## NbCrGe [P-62m], dilute-limit Mn incorporation
r²SCAN results
remark: it replaces Cr; with a chemical potential of 0.0 eV for the replaced atom
heat of solution with respect to the pure elemental solute: -0.45 eV

## BaAg<sub>2</sub>Sn<sub>2</sub> [I4/mmm], dilute-limit Nb incorporation
r²SCAN results
remark: it replaces Ag; with a chemical potential of -0.04 eV for the replaced atom
heat of solution with respect to the pure elemental solute: 1.06 eV

## rock-salt TiN [Fm-3m], dilute Ni solute
r²SCAN results
remark: it replaces Ti; with a chemical potential of -2.86 eV for the replaced atom
heat of solution with respect to the pure elemental solute: 1.40 eV

## cobalt monoboride (CoB) [Pnma], dilute-limit As incorporation
r²SCAN results
remark: it replaces B; with a chemical potential of -0.57 eV for the replaced atom
heat of solution with respect to the pure elemental solute: 3.15 eV

## dizirconium silicide (Zr<sub>2</sub>Si) [I4/mcm], dilute substitutional B impurity at the Si site (B<sub>Si</sub>)
r²SCAN results
remark: with a chemical potential of -2.48 eV for the replaced atom
heat of solution with respect to the pure elemental solute: -0.66 eV

## titanium monosulphide (TiS) [P-6m2], dilute-limit Sb incorporation
r²SCAN results
remark: it replaces S; with a chemical potential of -2.97 eV for the replaced atom
heat of solution with respect to the pure elemental solute: 0.82 eV

## Hf<sub>3</sub>Al<sub>3</sub>C<sub>5</sub> [P6<sub>3</sub>/mmc], dilute substitutional O impurity at the C site (O<sub>C</sub>)
r²SCAN results
remark: with a chemical potential of -0.57 eV for the replaced atom
heat of solution with respect to the pure elemental solute: -3.68 eV

## Cu3AsS4 [P-43m], dilute Y solute
r²SCAN results
remark: it replaces As; with a chemical potential of -0.7 eV for the replaced atom
heat of solution with respect to the pure elemental solute: -5.15 eV

## zinc blende mercury(II) telluride, dilute-limit Ge incorporation
r²SCAN+rVV10 results
remark: it replaces Hg; with a chemical potential of -0.32 eV for the replaced atom
heat of solution with respect to the pure elemental solute: 0.82 eV

## Ti2GeSi [P21/m], dilute B solute on Si's site
r²SCAN results
remark: with a chemical potential of -0.27 eV for the replaced atom
heat of solution with respect to the pure elemental solute: 0.33 eV

## inverse Heusler Fe<sub>2</sub>CoGe, dilute-limit S incorporation
r²SCAN results
remark: it replaces Ge; with a chemical potential of -0.03 eV for the replaced atom
heat of solution with respect to the pure elemental solute: 1.01 eV

## luberoite (Pt<sub>5</sub>Se<sub>4</sub>), dilute-limit Cu incorporation
r²SCAN results
remark: it replaces Pt; with a chemical potential of -0.21 eV for the replaced atom
heat of solution with respect to the pure elemental solute: 0.52 eV